AM05 predicts that Lu on the Y site (LuY) in Pt9 Sb1 Y2 [P4/mmm] (1 of 4 replaced) (remark: doubtful: it includes the strain energy of another functional's geometry) has a substitutional energy of -0.20 eV.
PBE0 predicts that a neutral S vacancy (site 1 of 3) in Ba2SiS4 [P21/m] (28-atom cell) has a calculated largest energy gap near the Fermi level of 3.561 eV and a calculated electronic gap between occupied and empty levels of 3.561 eV.
HSE06 hybrid DFT predicts that Cl4 Cs2 F2 Mn1 (100) [I4/mmm] (thickness t = 3.4 Å) has an electron affinity (EA) of 4.96 eV.
HISS predicts that the (010) surface of EuIrSn2 [Cmcm] (5.5 Å film) has a net magnetic moment μ of 1.73 μB per atom.
LDA (VWN) predicts that the (001) surface of IrInO4 [P2/c] (10.6 Å film) has a calculated energy band gap of 0.00 eV.
r2SCAN meta-GGA gives Hf1 Ni2 Si1 (001) [Pmma] (thickness t = 12.1 Å) an E_surf of 2.65 J/m^2.
optB88-vdW predicts that Bi on the Ge site (BiGe) in Ge3 La4 [I-43d] (1 of 12 replaced) (remark: doubtful: it includes the strain energy of another functional's geometry) has a substitutional energy of -0.10 eV.
MS-B86bl gives Hf1 Mo1 N1 (100) [P4/nmm] (thickness t = 9.5 Å) a calculated energy band gap of 0.00 eV.
GGA-PBEsol gives Mn1 Nb8 (100) [I4/mmm] (thickness t = 4.8 Å) an electron work function of 3.80 eV.
r2SCAN meta-GGA predicts that Ru9 Sb8 Zn7 [Fm-3m] has a density of states within about 0.4 eV of the Fermi energy of 0.604 states/eV per atom.
vdW-DF3-opt1 predicts that Cd4 S3 Te1 (010) [Cm] (thickness t = 10.6 Å) (remark: doubtful: it includes the strain energy of another functional's geometry) has an E_surf of 0.37 J/m^2.
optB88-vdW gives Zn on the Al site (ZnAl) (site 1 of 2) in Al4 Cu2 Ni1 Ru1 [Amm2] (1 of 16 replaced) (remark: doubtful: it includes the strain energy of another functional's geometry) a substitutional energy of 0.61 eV.
HSE06 hybrid DFT predicts that Li4 O5 Se1 (001) [C2/c] (thickness t = 11.6 Å) has a calculated energy band gap of 4.87 eV.
r2SCAN meta-GGA gives Ag1 Hf1 Zr4 (110) [P4/mmm] (thickness t = 4.4 Å) an E_surf of 1.51 J/m^2.
r2SCAN meta-GGA predicts that Mo2 Si16 W9 [P1] (closely spaced impurity pair) has a d_min(Mo–Mo) of 2.393 Å.
r2SCAN meta-GGA gives a neutral vacant Sb site (VSb) (site 3 of 3) in Al5 As3 Ga1 Sb3 [Pm] (24-atom host supercell) an average outward displacement of the defect's nearest neighbors of -0.223 Å and a largest displacement of a host atom of 0.676 Å.
WC predicts that Fe1 Hf2 In1 (110) [P4/mmm] (thickness t = 6.4 Å) (remark: doubtful: it includes the strain energy of another functional's geometry) has an E_surf of 1.72 J/m^2.
HSE06 hybrid DFT gives As2 Mo2 P1 [Cm] a density of states within about 0.4 eV of the Fermi energy of 0.250 states/eV per atom and a mixing energy relative to Mo2P3 and Mo2As3 in the C2/m structure of 5.872 meV/atom.
r²SCAN+D3(BJ) gives a neutral vacant Bi site (VBi) in a sheet of Bi1 Br6 Rh1 (32-site supercell, all Δμ = 0 relative to the elemental phases) (remark: doubtful: it includes the strain energy of another functional's geometry) a defect formation energy of 5.07 eV.
GGA-PBEsol gives C substituting for O in ceria (CeO2) [Fm-3m] (6.25% C) a unit-cell parameter a of 5.422 Å, an average bond length at the dopant site (4 nearest neighbors) of 2.397 Å and a change in average atomic volume of 1.343 %.
r²SCAN+SOC gives Y2NiPd7P4 [P-1] (close pair) a density of states within about 0.4 eV of the Fermi energy of 0.396 states/eV per atom.
GGA-PBEsol predicts that Br5 In1 K4 [I4/m] has a formation energy per atom of -1.62 eV atom⁻¹.
DFT-LDA gives a neutral Co-on-Mg antisite defect (CoMg) in Co1 Mg1 [Fd-3m] (24-atom host supercell) a net spin magnetic moment per cell of 14.92 Bohr magnetons and a largest on-site spin moment of 1.508 Bohr magnetons.
SevenNet-0 (machine-learned potential) predicts that a neutral vacant K site (VK) (next to 6 I) in Au1 I4 K5 [I4/mmm] (30-site supercell, all Δμ = 0 relative to the elemental phases) has a defect formation energy of 2.26 eV.